DFT results

DFT (r2SCAN) run on ScIn3O6 in R3 finished: a-axis length = 5.472 angstrom, c-axis length = 14.55 angstrom, density ρ = 6.408 g/cc, mean nearest-neighbour (NN) spacing = 2.109 angstrom, In–neighbour distance averaged over the 6 closest atoms = 2.199 angstrom
rVV10 run on GeBi2Te4 in R3m, #160 finished: a-axis length = 4.422 angstrom, c-axis length = 42.29 angstrom
DFT-PBEsol run on cobalt rhodium oxide in I41/amd, #141, Sb on the Co site (SbCo), 1 in every 4 substituted finished: a-axis length = 6.044 angstrom, c-axis length = 8.556 angstrom, average distance from the dopant site to its 4 nearest neighbors = 2.133 angstrom, ΔV/V (per-atom volumes) = 4.422 %
DFT (r2SCAN) run on In2AlP2As in P3m1, Si substituting for As, 1 in 4 finished: a-axis length = 4.091 angstrom, c-axis length = 10.19 angstrom, average distance from the dopant site to its 4 nearest neighbors = 2.552 angstrom, ΔV/V (per-atom volumes) = -0.449 %
DFT-PBEsol run on HfVO4 in Cmmm, #65 finished: a-axis length = 6.527 angstrom, b = 6.590 angstrom, c-axis length = 3.080 angstrom, density ρ = 7.356 g/cc, mean nearest-neighbour (NN) spacing = 1.951 angstrom, Hf–neighbour distance averaged over the 6 closest atoms = 2.060 angstrom
r²SCAN+D3(BJ) run on HfTiS2Se2 in P3m1, #156, Bi on the Se site (BiSe) (next to 3 Hf), 1 in every 8 substituted finished: a-axis length = 3.555 angstrom, c-axis length = 12.19 angstrom, average distance from the dopant site to its 3 nearest neighbors = 3.077 angstrom, ΔV/V (per-atom volumes) = 0.355 %
DFT-PBE run on Pb2SSe in R-3m, #166 finished: a-axis length = 4.316 angstrom, c-axis length = 21.14 angstrom, density ρ = 7.675 g/cc, mean nearest-neighbour (NN) spacing = 3.033 angstrom, separation of the closest pair of atoms = 3.014 angstrom
DFT (r2SCAN) run on ditantalum silicide in I4/mcm, #140 finished: a-axis length = 6.168 angstrom, c-axis length = 5.050 angstrom [expt.: a = 6.157 Å (tetragonal)]
DFT-PBE run on InAg3O2 in R-3m, #166, Mg on the In site (MgIn), 1 in every 4 substituted finished: a-axis length = 6.599 angstrom, c-axis length = 9.351 angstrom, average distance from the dopant site to its 2 nearest neighbors = 1.891 angstrom, ΔV/V (per-atom volumes) = -2.350 %
DFT-PBEsol run on titanium(IV) oxide, slab cut parallel to the (001) plane, slab thickness of about 9 Å finished: a-axis length = 3.716 angstrom, b = 5.903 angstrom, mean nearest-neighbour (NN) spacing = 1.837 angstrom, vertical height h between the lowest and highest atoms = 7.718 angstrom
DFT-PBEsol run on Ga2NAs in R3m, #160 finished: a-axis length = 3.577 angstrom, c-axis length = 18.08 angstrom, density ρ = 5.680 g/cc, mean nearest-neighbour (NN) spacing = 2.092 angstrom, separation of the closest pair of atoms = 1.948 angstrom
DFT-PBEsol run on TaMo in Cmmm, #65 finished: a-axis length = 3.199 angstrom, b = 4.604 angstrom, c-axis length = 4.438 angstrom
DFT-PBEsol run on lithium osmate in R-3c, #167 finished: a-axis length = 5.091 angstrom, c-axis length = 13.00 angstrom, density ρ = 8.368 g/cc, mean nearest-neighbour (NN) spacing = 1.909 angstrom, separation of the closest pair of atoms = 1.903 angstrom [expt.: a = 5.07, c = 13.224 Å (centrosymmetric R-3c, 300 K, neutron diffraction)]
PBE+D3(BJ) run on TiPd2Te4Se2 in P3m1, #156, Cl on the Te site (ClTe) (site 1 of 4), 1 in every 16 substituted finished: a-axis length = 3.833 angstrom, c-axis length = 16.23 angstrom, average distance from the dopant site to its 3 nearest neighbors = 2.561 angstrom, ΔV/V (per-atom volumes) = -0.263 %
DFT-PBEsol run on CrAsBr in R3m, #160 finished: a-axis length = 7.086 angstrom, c-axis length = 17.04 angstrom
DFT-PBEsol run on CdHgZn2Te4 in I-4 finished: a-axis length = 6.302 angstrom, c-axis length = 12.47 angstrom
DFT-PBE run on Co3NiSi8 in I4/mmm, #139, Cu on the Ni site (CuNi), 1 in every 4 substituted finished: a-axis length = 5.375 angstrom, c-axis length = 10.77 angstrom, average distance from the dopant site to its 8 nearest neighbors = 2.396 angstrom, ΔV/V (per-atom volumes) = 0.464 %
DFT-PBEsol run on GeSi2 in P3m1, #156, As on the Si site (AsSi) (next to 3 Ge and 1 Si), 1 in every 16 substituted finished: a-axis length = 3.906 angstrom, c-axis length = 9.498 angstrom, average distance from the dopant site to its 4 nearest neighbors = 2.470 angstrom, ΔV/V (per-atom volumes) = 0.400 %
DFT-PBE run on Sn3Ge5 in P3m1, #156 finished: a-axis length = 4.307 angstrom, c-axis length = 28.26 angstrom
DFT-PBE run on CuZnAl4 in I422, Cd substituting for Cu, 1 in 4 finished: a-axis length = 6.222 angstrom, c-axis length = 5.063 angstrom, average distance from the dopant site to its 10 nearest neighbors = 2.775 angstrom, ΔV/V (per-atom volumes) = 4.130 %
DFT (LDA) run on Cu2Al5 in P-1, Si substituting for Al (next to 8 Al and 4 Cu), 1 in 25 finished: a-axis length = 2.715 angstrom, b = 6.044 angstrom, c-axis length = 6.515 angstrom, average distance from the dopant site to its 12 nearest neighbors = 2.690 angstrom, ΔV/V (per-atom volumes) = -0.441 %
rVV10 run on Cu3Co3S4Se2 in P3m1, Cl substituting for Se (3-fold site), 16.7% Cl finished: a-axis length = 3.677 angstrom, c-axis length = 17.71 angstrom, average distance from the dopant site to its 3 nearest neighbors = 2.303 angstrom, ΔV/V (per-atom volumes) = 1.012 %
DFT-PBEsol run on LiAlCo4Se8 in F-43m, #216 finished: a-axis length = 10.06 angstrom
DFT (r2SCAN) run on TaSnS4, isolated sheet finished: a-axis length = 3.566 angstrom, b = 6.467 angstrom, vertical height h between the lowest and highest atoms = 2.842 angstrom